Calculated properties

At the r2SCAN on r2SCAN+rVV10 geometries level, a slab model of the orthorhombic Pca21 HfO2 (011) surface (free-standing, 8 cation layers) (polar axis along c, 3 HCl adsorbed on each surface per 37 Å² cell) (remark: not checked against measurements; it may have no barrier to the lower form; some molecules are loosely bound and turn easily; sensitive to the arrangement of H; only metastable) shows a difference in vacuum energy level, positively poled face minus negatively poled face of -0.71 eV.